Calculated properties

4H-SiC, Mg–C defect pair (Mg_Si–C_Si), 4H polytype, charge +1, spin 3/2, on the hexagonal site of Si and the quasi-cubic site of Si, about Cs symmetry, nucleus: Si with 4 C at 1.85 to 1.88 Å, 1.85 Å from the atom with the most spin, mean of 2 alike | DFT-HSE06 (remark: the isotropic part lacks core polarization) | ²⁹Si Fermi contact term 17.3 MHz | ²⁹Si anisotropic hyperfine parameter b (with A∥ = a + 2b) -0.70 MHz